Calculated properties

[PET-OMat-S+D3(BJ) (machine-learned potential)] ZnGeN2 [P3m1], +0.75% biaxial strain in the (0001) plane: wavenumber of the lowest-lying optical phonon at the Brillouin zone centre (negative if imaginary) = 121.4 cm^-1
[PET-MAD-S 1.6+D3(BJ) (machine-learned potential)] ordered In0.25Ga0.75Te [P3m1, #156]: wavenumber of the lowest-lying optical phonon at the Brillouin zone centre (negative if imaginary) = 18.94 cm^-1
[DFT-LDA] smithsonite (ZnCO3) [R-3c]: wavenumber of the lowest-lying optical phonon at the Brillouin zone centre (negative if imaginary) = 152.2 cm^-1
[DFT (PBE)] ordered Hg0.5Zn0.5Se0.5Te0.5 [R3m, #160]: wavenumber of the lowest-lying optical phonon at the Brillouin zone centre (negative if imaginary) = 22.79 cm^-1